First-principles data

## orthorhombic Mn-Fe-Pt-Co compound MnFePtCo<sub>5</sub> (No. 47)
LAK results
density of states within about 0.2 eV of the Fermi energy: 0.516 states/eV per atom
DOS spin polarization near E<sub>F</sub>: -46.24 %
maximum local spin moment: 3.639 Bohr magnetons

## TaWSi2 (Pmmm), at 3 GPa
r2SCAN+rVV10 results
density of states within about 0.2 eV of the Fermi energy: 0.466 states/eV per atom
average v<sub>F</sub>: 7.314 10⁵ m/s

## tetragonal indium sodium oxide InNaO (No. 123), biaxially strained by +0.75% in the (001) plane
PBE+SOC results
density of states within about 0.2 eV of the Fermi energy: 0.221 states/eV per atom
average v<sub>F</sub>: 5.141 10⁵ m/s

## rhombohedral iron platinum silicide FePt<sub>3</sub>Si<sub>4</sub> (No. 146), constrained to the FeCo<sub>3</sub>Si<sub>4</sub> lattice
GGA-PBE results
density of states within about 0.2 eV of the Fermi energy: 0.319 states/eV per atom

## tetragonal strontium niobium titanium oxide Sr<sub>2</sub>NbTiO<sub>6</sub> (No. 123), +2% axial strain along [001] at fixed cross-section
GGA-PBE results
density of states within about 0.2 eV of the Fermi energy: 0.209 states/eV per atom
energy relative to the unstrained structure: 4.839 meV/atom
uniaxial stress (+ tensile, − compressive): 5.796 GPa

## monoclinic V-Co-Cu compound V<sub>2</sub>Co<sub>3</sub>Cu<sub>3</sub> (No. 12), -4.5% axial strain along [001] at fixed cross-section
RPBE results
density of states within about 0.2 eV of the Fermi energy: 0.605 states/eV per atom

## orthorhombic Cu-Ni-Sn compound Cu<sub>2</sub>NiSn (No. 59), +4.5% biaxial strain parallel to (001), zero out-of-plane strain
GGA-PBE results
density of states within about 0.2 eV of the Fermi energy: 0.505 states/eV per atom
energy relative to the unstrained structure: 42.73 meV/atom
average in-plane normal stress (+ tensile, − compressive): 9.335 GPa

## monoclinic Ta-W-Mo compound TaW<sub>2</sub>Mo (No. 10)
GGA-PBE results
density of states within about 0.2 eV of the Fermi energy: 0.377 states/eV per atom
average v<sub>F</sub>: 7.600 10⁵ m/s

## PtReSe4 (P3m1), at 4.5 GPa
rev-vdW-DF2 results
density of states within about 0.2 eV of the Fermi energy: 0.577 states/eV per atom
DOS spin polarization near E<sub>F</sub>: 72.69 %
maximum local spin moment: 0.822 Bohr magnetons

## hexagonal ordered NiAs<sub>0.5</sub>Sb<sub>0.5</sub> (No. 187), at a pressure of 8 GPa
SCAN results
density of states within about 0.2 eV of the Fermi energy: 0.389 states/eV per atom
average v<sub>F</sub>: 6.972 10⁵ m/s

## rock-salt ZrC (Fm-3m)
GGA-PBE results
density of states within about 0.2 eV of the Fermi energy: 0.154 states/eV per atom
average v<sub>F</sub>: 5.616 10⁵ m/s

## RuCoAl2 (P4/mmm)
revPBE results
density of states within about 0.2 eV of the Fermi energy: 0.611 states/eV per atom
average v<sub>F</sub>: 3.574 10⁵ m/s
Hill-averaged shear modulus G<sub>H</sub>: 107.1 GPa
Hill Young's modulus E<sub>H</sub>: 268.0 GPa
C<sub>11</sub>: 285.1 GPa
C<sub>12</sub>: 120.3 GPa